| formula | case | theory | remark | result |
|---|---|---|---|---|
| hydroxylated monoclinic HfO2(-111) with 2.3 terminal and 2.3 bridging OH/nm² | reaction O-H* + W(NtBu)2(NMe2)2 → O-W(NtBu)2(NMe2)* + HNMe2 (first ligand exchange), 1.31 nm² surface cell | ωB97M-V//r²SCAN+rVV10 | r2SCAN+rVV10 missed its lab check on barriers; a lower path may exist; the path ends above the lowest product, and the step's own rise may be far lower | effective energy barrier including the desorption step (largest climb from any state to any later state) 1.25 eV |
| a single Pt adatom on Ir(100) | - | transition-state theory on RPBE with r²SCAN+rVV10's prefactor | the same calculation in r2SCAN+rVV10 missed its lab check on barriers; the prefactor is assumed, and may be tenfold off | kex per path, adatom ↔ surface atom (T = 25 °C) 2.1e-05 s⁻¹; kex per path, adatom ↔ surface atom (T = 100 °C) 0.054 s⁻¹; kex per path, adatom ↔ surface atom (T = 250 °C) 420 s⁻¹; kex per path, adatom ↔ surface atom (T = 400 °C) 61000 s⁻¹ |